Formula  Space group  System  Theory  Remark  Result
monoclinic ZrO2  P21/c  Y on Zr's site next to interstitial F, charge -2, atom: O with 2 Zr at 2.01 to 2.11 Å, 1 Y at 2.27 Å, 1 F at 2.35 Å and 1 O at 2.44 Å, 2.3 Å from the defect  r²SCAN  -  O Bader charge q (ground state) -1.29 e; change in O Bader charge relative to the perfect crystal 0.01 e
monoclinic hafnium(IV) oxide  -  Be atom occupying a Hf lattice site, q = 0  r²SCAN  metastable, as the same atoms form a lower defect  net atomic charge from Bader analysis for one O atom 1.7 Å from the center of the defect -1.43 e; average partial charge from Bader analysis of 2 oxygen atoms 1.8 Å away from the defect center -1.47 e; net atomic charge from Bader analysis for one O atom 2.3 Å from the center of the defect -0.69 e; net atomic charge from Bader analysis for one O atom 2.4 Å from the center of the defect -0.74 e; average partial charge from Bader analysis of 2 oxygen atoms 2.7 Å away from the defect center -1.30 e; net atomic charge from Bader analysis for one Hf atom 3.1 Å from the center of the defect 2.64 e
hydroxyl-terminated hexagonal La2O3(0001) with a surface OH density of 10.0 nm⁻²  -  surface O atom (bonded to H and 2 La; accepting an H bond from O; 0.2 Å above the adsorbate-free surface's top heavy atom) beside intact adsorbed MeOH, areal coverage of 0.83 per square nanometer  r2SCAN on r2SCAN+rVV10 geometries  one of several forms of this termination; the surface is metastable, as it has a lower form; a bond of the surface opens; a little less sure, as it converged slowly  Bader charge on O in the core-hole state, including the charge of the hole -0.82 e
cubic yttrium sesquioxide  -  complex of an O vacancy defect and a Ge atom occupying an Y lattice site, defect charge -1, Y site with CN = 6, host d(Y–O) = 2.25–2.33 Å  r²SCAN  -  net atomic charge from Bader analysis for one O atom 2.3 Å from the center of the defect -1.40 e; net atomic charge from Bader analysis for one O atom 2.4 Å from the center of the defect -1.40 e; average partial charge from Bader analysis of 2 oxygen atoms 2.9 Å away from the defect center -1.44 e; net atomic charge from Bader analysis for one Y atom 3.0 Å from the center of the defect 2.08 e; average partial charge from Bader analysis of 2 yttrium atoms 3.1 Å away from the defect center 2.13 e; net atomic charge from Bader analysis for one O atom 3.4 Å from the center of the defect -1.47 e
silanol-terminated SiO2 (α-cristobalite, (101) face) with 4.9 single ≡Si–OH sites per nm²  -  surface O atom (bonded to Si, and to Ga of the adsorbate; 0.4 Å below the adsorbate-free surface's top heavy atom) beside the adsorbed product of the step O-GaCl2* + Sb(SiMe3)3 → O-GaCl(Sb(SiMe3)2)* + SiMe3Cl (earlier: GaCl3 monomer binds at O-H and loses Cl as HCl), areal coverage of 0.61 per square nanometer  r2SCAN on r2SCAN+rVV10 geometries  the product may have lower forms  ground-state QTAIM charge of O -1.48 e
fluorinated wurtzite ZnO(10-10), with 11.9 F per nm²  -  surface O atom (bonded to H and 3 Zn; donating an H bond to O; 1.8 Å below the adsorbate-free surface's top heavy atom) beside reacted acetylacetone (enol) (split into C5H7O2 (on Zn) and H (on O)), coverage 0.75 per nm²  r2SCAN on r2SCAN+rVV10 geometries  the surface is metastable, as it has a lower form; other products may be lower  ground-state QTAIM charge of O -1.29 e; Bader charge on O in the core-hole state, including the charge of the hole -0.85 e
hydroxylated α-Al2O3(0001), with 15.3 bridging OH per nm²  -  surface O atom (bonded to H and 2 Al, and to La of the adsorbate; donating 2 H bonds to O; 0.1 Å above the adsorbate-free surface's top heavy atom) beside intact adsorbed LaCp3, coverage 0.73 per nm²  r2SCAN on r2SCAN+rVV10 geometries  -  ground-state QTAIM charge of O -1.52 e; Bader charge on O in the core-hole state, including the charge of the hole -0.94 e
ordered Hf0.5Zr0.5O2  Pc, monoclinic  complex of an Y atom occupying a Zr lattice site and a W atom occupying a Hf lattice site, polar orthorhombic phase, alternating Hf/Zr (001) layers, charge state +1  r²SCAN  -  average partial charge from Bader analysis of 2 oxygen atoms 3.1 Å away from the defect center -1.33 e; net atomic charge from Bader analysis for one O atom 3.3 Å from the center of the defect -1.32 e; net atomic charge from Bader analysis for one O atom 3.5 Å from the center of the defect -1.34 e; net atomic charge from Bader analysis for one O atom 3.6 Å from the center of the defect -1.34 e; net atomic charge from Bader analysis for one O atom 3.7 Å from the center of the defect -1.29 e; net Bader charge of one oxygen atom located 3.8 Å from the center of the defect, for the lower-valued of 2 kinds of site there -1.35 e